Q: What does DFT-r2SCAN give for F-decorated O vacancy near the interface of amorphous Al₂O₃ on amorphous InGaZnO₄ (z = 1.5 Å into amorphous InGaZnO₄, with z = 0 at interface 1) (remark: one site in one model; a nearby site is lower; a lower state of another sort isn't counted; a lower structure may be missing; not checked against measurements)?
A: The EB, positive when bound, relative to interstitial F 6.3 Å deep in amorphous InGaZnO₄, EF = E_VBM of amorphous InGaZnO₄ is 1.92 eV.